LaPtCd2 [Cmcm]; r2SCAN+rVV10; volume: 23 Å³ per atom
Sr7HgZn16O24 [#10]; DFT-HSE06; volume: 12 Å³ per atom
Zr4SeS [#99]; DFT-r2SCAN; volume: 21 Å³ per atom
CaPbCdF6 [P4/nmm]; r2SCAN+rVV10; volume: 14 Å³ per atom
TlSi3P2 [C2/m]; r2SCAN+rVV10; volume: 22 Å³ per atom
Cu2SeI [#160]; rev-vdW-DF2; volume: 24 Å³ per atom
LaThSc2Ge2 [#123]; DFT-r2SCAN; volume: 25 Å³ per atom
Zn2InGaAs2Te2 [#6]; r2SCAN+rVV10; volume: 27 Å³ per atom